[r2SCAN] LuBi2O4Cl (P4/mmm): frequency of the highest polar LO mode = 560 1/cm